Computed values

At the rev-vdW-DF2 level, the bond-breaking step MoF6* → MoF5* + fluorine adatom on molybdenum (110) with a preadsorbed CH3 density of 3.6 nm⁻² (simulation cell of 1.12 nm² in the surface plane) (remark: this method missed its lab check on clean surfaces' barriers; any barrier to entering the layer is left out; the saddle is mainly another motion than the bond's breaking; further bonds break past the saddle) shows a transition-state energy relative to the gas-phase reactant of -2.16 eV.